First-principles data

1. B2Hf2W (P4/mbm), constrained to the Ta2WB2 lattice: revTPSS computed E_gap 0.0 eV
2. SeF4 (P21), at 1 GPa: DFT (LDA) computed E_gap 4.3 eV
3. CaGeI4 (C2/m): vdW-DF2 computed E_gap 2.3 eV
4. Ge4TeSeS4 (P1): DD-RSH-CAM computed E_gap 2.3 eV
5. KScTe2 (P-3m1): GW (G0W0 from r²SCAN) computed E_gap 2.2 eV
6. Al2Se4Sr (I422), constrained to the CaAl2Se4 lattice: TASK computed E_gap 4.5 eV
7. TlGeI3 (R-3): DFT-HSE06 computed E_gap 3.2 eV
8. In4Co4BiSb3 (P-43m): rVV10 computed E_gap 0.0 eV
9. InS4Sb (P2/m): r²SCAN0 computed E_gap 2.1 eV
10. Pd2PtAg (P4/mmm): N12 computed E_gap 0.0 eV
11. Cs2F6RbRh (R-3), +0.75% shear deformation between [11-20] and [0001]: DD-r²SCANH computed E_gap 8.1 eV
12. CLaRh2Si2 (I4/mmm), constrained to the LaRh2Si2N lattice: DFT-HSE06 computed E_gap 0.0 eV